First-principles data

Ti3PdNi2 (P4/mmm, tetragonal) by r2SCAN+rVV10 => formation energy -0.39 eV/atom
Pb8S4Te3Se, two-dimensional (2D) nanosheet by PBEsol => formation energy -0.33 eV/atom
In2AlGa3P6 (Cm) by PET-OMAD-S (machine-learned potential) => formation energy -0.22 eV/atom
AlInGa6Te6Se2 (Cm) by PBEsol+D3 (remark: doubtful: it includes the strain energy of another functional's geometry) => formation energy -0.38 eV/atom
Cs2InBiI6 (R3) by HSE06 (remark: doubtful) => formation energy -1.09 eV/atom
Sn2TiTe2Se4 (C2/m) by r2SCAN+rVV10 (remark: doubtful: it includes the strain energy of another functional's geometry) => formation energy -0.52 eV/atom
Ag2Te3S (Cc, monoclinic) by BEEF-vdW (remark: doubtful: it includes the strain energy of another functional's geometry) => formation energy 0.07 eV/atom
SnGe2 (I41/amd, tetragonal) by HSE06 (remark: doubtful: it includes the strain energy of another functional's geometry) => formation energy 0.06 eV/atom
FeCo2Al8 (Immm, orthorhombic) by MACE-MPA-0 (machine-learned potential) (remark: not the ground state) => formation energy -0.34 eV/atom
VTe5 (Cmcm, orthorhombic) by rVV10 => formation energy -0.06 eV/atom
CdHgS2 (I-42d) by optB88-vdW (remark: doubtful: it includes the strain energy of another functional's geometry) => formation energy -0.49 eV/atom
beta-magnesium pyrophosphate by LDA (remark: doubtful: it includes the strain energy of another functional's geometry) => formation energy -2.85 eV/atom
CdZn4S5 (Imm2, orthorhombic) by PBEsol => formation energy -0.78 eV/atom
CuAsSe (Pnma, orthorhombic) by PET-OMAD-S (machine-learned potential) => formation energy -0.10 eV/atom
RhCu3Al6 (P3m1, trigonal) by PBEsol => formation energy -0.41 eV/atom
Rb2TiBrCl5 (I4mm, tetragonal) by r²SCAN => formation energy -2.06 eV/atom